Simulation summary

| crystal | symmetry | system | functional | remark | result | experimental value |
|---|---|---|---|---|---|---|
| L12 MnPt3 | Pm-3m | (111) surface, 15.6 Å film | r²SCAN | - | max. atomic spin moment ms 4.194 μ_B | - |
| TiCrO4 | Pmn2_1 | (100)-oriented surface, 8.7 Å thick | r²SCAN | doubtful: it includes the strain energy of another functional's geometry | specific surface energy 1.15 J m-2 | - |
| rock-salt BaS | Fm-3m | - | PBE0@PBE | - | computed band-gap energy 3.72 eV | band gap = 3.78 eV |
| TaNbAl6 | C2/m | - | PBE | - | mean atomic volume 16.0 A^3/atom | - |